{"formula": "rutile-type SiO2", "xc": "non-SCC DFTB (tight binding)", "energy relative to the Pa-3 phase [meV per atom]": -368.1}
{"formula": "MoO2", "sg": "Pbcn", "xc": "BLYP", "remark": "doubtful: it includes the strain energy of another functional's geometry", "energy relative to the Pa-3 phase [meV per atom]": -221.3}
{"formula": "simple cubic P", "xc": "r2SCAN+D3(BJ)", "energy relative to the Pa-3 phase [meV per atom]": -817.1}
{"formula": "MgSe2", "sg": "P-3m1", "xc": "r2SCAN meta-GGA", "remark": "doubtful: it includes the strain energy of another functional's geometry", "energy relative to the Pa-3 phase [meV per atom]": 498.7}
{"formula": "CO2", "sg": "Pbcn", "xc": "r2SCAN+D3(BJ)", "energy relative to the Pa-3 phase [meV per atom]": 13.35}
{"formula": "CTe2", "sg": "Pbcn", "xc": "r2SCAN+rVV10", "energy relative to the Pa-3 phase [meV per atom]": 1.07}